DFT results

rev-vdW-DF2 run on Y2IrAuC (P4/mmm, tetragonal) (remark: doubtful: it includes the strain energy of another functional's geometry) finished: E_f = -0.8 eV per atom
r²SCAN run on Hf4PdCu (Cmmm, orthorhombic) finished: a = 4.497 Å, lattice parameter b = 11.28 Å, c-axis length = 4.489 Å
PBEsol run on AuAg3(010) surface (C2/m, monoclinic), slab thickness = 8.6 Å finished: surface energy σ = 1.2 J/m^2
r²SCAN run on NbRh (Pmma, orthorhombic), Cd_Rh (site 2 of 2), dopant: Cd, 8.33% finished: density of states within about 0.4 eV of the Fermi energy = 0.832 states/eV per atom
MACE-MPA-0+D3(BJ) (machine-learned potential) run on TiFeAl2 (F-43m) finished: volume per atom = 13 A^3/atom
LDA run on MgS(101) surface (P42/mnm, tetragonal), slab thickness = 10.5 Å finished: calculated direct band gap = 3.039 eV
r2SCAN+rVV10 run on TiCuAl6 (Cmmm), neutral Cu-on-Ti antisite, 32-atom cell finished: density of states within about 0.4 eV of the Fermi energy = 0.366 states/eV per atom
PBEsol+SOC run on 2H-CuAlO2 (P63/mmc, hexagonal), Pd_Al, 1 of 8 replaced (remark: doubtful: the moment doesn't fit the electron count, so bands are partly filled on this k-mesh) finished: net spin magnetisation per cell = 0.626 μ_B, maximum atom-resolved spin moment = 0.338 μ_B, largest orbital moment magnitude on any atom = 0.036 μ_B